Calculated properties

Calculations on Ba4Au3Zn (space group Pmm2) with LDA yield a DOS near EF (about ±0.4 eV) of 0.748 states/eV per atom.
Calculations on Mn8FeNi3As4 (space group P-43m) with PBEsol yield a DOS near EF (about ±0.4 eV) of 0.902 states/eV per atom, a spin polarisation in the vicinity of the Fermi level of 20.65 %, a largest atomic spin magnetic moment of 2.816 Bohr magnetons and a ΔE_mix vs. F-43m Mn2FeAs and F-43m Mn2NiAs of 1.401 meV/atom.
Calculations on a neutral V_Si center (site 1 of 3) in Ca2Ni3ZnSi4 (calcium nickel zinc silicide) (space group No. 115) (simulation box of 30 atoms) with r2SCAN yield a DOS near EF (about ±0.4 eV) of 0.473 states/eV per atom.
Calculations on B2 NiAl (space group Pm-3m) with HSE06 yield a DOS near EF (about ±0.4 eV) of 0.286 states/eV per atom.
Calculations on Ba6PtSb2 (barium platinum antimonide) (space group No. 157) with LDA yield a DOS near EF (about ±0.4 eV) of 0.851 states/eV per atom.
With HSE06, we obtain for a Pb_Ru center in CsCl-type RuSi (6.25% Pb doping) a DOS near EF (about ±0.4 eV) of 0.225 states/eV per atom.
Calculations on an Ag_Ga center in D03 Fe3Ga (1 of 8 replaced) with r2SCAN yield a DOS near EF (about ±0.4 eV) of 0.750 states/eV per atom, a spin polarisation in the vicinity of the Fermi level of -56.20 %, a total spin magnetic moment of the cell of 62.67 Bohr magnetons and a largest atomic spin magnetic moment of 2.813 Bohr magnetons.
With HSE06, we obtain for Sc9Ni3PtAu5 (space group Cm) (close pair) (remark: doubtful: the cells may differ in a second way, such as a distortion that only some of them made, so their differences needn't come from the stated change) a DOS near EF (about ±0.4 eV) of 0.513 states/eV per atom.